Crystal; Space group; Theory; Remark; Onset of direct absorption at 1 per μm [eV]; Theoretical onset above band gap [eV]; Onset of direct absorption at 10 per μm [eV]; Direct absorption at 589 nm [per μm]; Efficiency of an ideal solar cell 0.5 μm thick by direct absorption [%]
RaB2H6; R3m; r²SCAN+rVV10 shifted to the HSE06 gap; -; 5.22; 0.41; 5.83; 0.00; 0.0
Na3GaBr4; Cmmm; r²SCAN+rVV10 shifted to the HSE06 gap; -; 4.03; 0.08; 4.52; 0.00; 0.0
TaHfBiO6; P-31c; r²SCAN shifted to the HSE06 gap; -; 4.19; 0.65; 4.72; 0.00; 0.0
ZnBiRbF6; P-31c; r²SCAN shifted to the HSE06 gap; -; 6.20; 0.27; 6.40; 0.00; 0.0
NdK3Si2O7; P63/mcm; r²SCAN shifted to the HSE06 gap; 4f levels left out; 6.14; 1.02; 7.24; 0.00; 0.0
Pb2AgLiBr6; R3; r²SCAN shifted to the HSE06 gap+SOC; -; 3.19; 0.03; 3.45; 0.00; 2.8
C19H16ClRh; C2; r²SCAN+rVV10 shifted to the HSE06 gap; -; 3.08; 0.02; 3.08; 0.00; 2.1
Be2TlNaF6; C2/c; r²SCAN shifted to the HSE06 gap; -; 6.79; 0.25; 6.99; 0.00; 0.0
C14H16N6NiO4S2; P-1; r²SCAN+rVV10 shifted to the HSE06 gap; -; 4.10; 0.11; 5.12; 0.00; 0.0
C7H7Cl2NO2S; P-1; r²SCAN+rVV10 shifted to the HSE06 gap; -; 4.80; 0.21; 4.94; 0.00; 0.0
WYO4Br; P-1; r²SCAN shifted to the HSE06 gap; -; 4.63; 0.87; 5.22; 0.00; 0.0
barium sulphate (BaSO4); Cmcm; r²SCAN shifted to the HSE06 gap; -; 8.40; 0.92; 8.65; 0.00; 0.0
Bi2Ba2Si4O13; C2/c; r²SCAN shifted to the HSE06 gap; -; 5.33; 0.10; 5.44; 0.00; 0.0
MgPaF6; I4/m; r²SCAN shifted to the HSE06 gap; -; 5.95; 2.05; 6.06; 0.00; 0.0
Pu2CdBa3O9; P-3m1; r²SCAN shifted to the HSE06 gap; -; 3.07; 0.04; 3.90; 0.00; 2.3
AgSiF6; P-1; r²SCAN shifted to the HSE06 gap; -; 3.02; 0.16; 3.97; 0.00; 2.2